Simulation summary

r2SCAN+rVV10 gives Zr2Ni(110) (I4/mcm) deposited on PrB6(111) (Pm-3m) a work of separation of 3.16 J/m2, a shortest film–substrate distance of 2.49 Å and a work function of the film minus that of the substrate of -0.60 eV. r2SCAN+rVV10 with HSE06 band edges gives CoGa3(111) (P42/mnm)/CsS(010) (Immm) (remark: this method failed a lab check: a barrier's change between two metals on one substrate) a φ_Bn of 2.15 eV and a φ_Bp of 0.55 eV. r2SCAN with HSE06 band edges gives CuZn on ZnO(0001) (remark: this method failed its lab check) a φ_Bn of 0.11 eV and a φ_Bp of 2.39 eV. r2SCAN+rVV10 predicts that Cr2AlC(0001) (P63/mmc) deposited on CaNb2O6(100) (Pbcn) has a shortest film–substrate distance of 3.09 Å and an interfacial dipole of 1.28 eV. r2SCAN+rVV10 gives CaZrO3(010) (Pnma) deposited on VN(100) (Fm-3m) (remark: this method missed its lab check) a film material's bulk k-value (static, out-of-plane) of 49.4 and a bulk ε_∞ of the film material along the surface normal of 4.23. r2SCAN+rVV10 predicts that GeAsSe(001) (Pnna) deposited on NaH(100) (Fm-3m) has a work of separation of 0.20 J/m2, a shortest film–substrate distance of 3.09 Å and an interfacial dipole of 0.14 eV. r2SCAN meta-GGA gives a-HfO2 covered by crystalline Pt3Ti (remark: a learned potential made the glass) a vacuum work function of the separated metal slab of 4.373 eV and an ideal work of separation with unrelaxed surfaces of 3.269 J/m2. r2SCAN with HSE06 band edges gives ZrIr2 on Ge(110) (remark: this method failed its lab check) a φ_Bn of 0.43 eV and a φ_Bp of 0.22 eV. a dielectric-dependent hybrid + spin-orbit coupling predicts that the PbTiO3/Na0.5K0.5NbO3 heterojunction on a (001) KNbO3 substrate has a barrier height for holes going from the first layer to the second layer of 0.998 eV, a calculated energy gap of the first layer of 2.359 eV and a calculated energy gap of the second layer of 2.953 eV. HSE06 hybrid DFT gives Bi incorporated on Ge or Si sites at the boundary between the Si0.75Ge0.25 layer and the underlying Si(110) (1.19×10¹⁴ per cm²) (remark: the alloy is an ordered stand-in) an energy change on moving the impurity from bulk silicon to the interface of -0.02 eV, a bulk-to-interface segregation energy ΔE_seg (Si0.75Ge0.25 bulk reference) of -0.01 eV and an E(impurity in Si0.75Ge0.25) − E(impurity in Si) of -0.01 eV. r2SCAN+rVV10 with HSE06 band edges gives W2C(010) (Pbcn)/SrN2O6(111) (Pa-3) (remark: this method failed a lab check: a barrier's change between two metals on one substrate) a φ_Bn of 1.76 eV and a φ_Bp of 4.02 eV. r2SCAN+rVV10 gives ZnSnAs2(100) (I-42d) deposited on CdSe(100) (F-43m), fit 3 a shortest cross-interface distance d_min of 2.50 Å.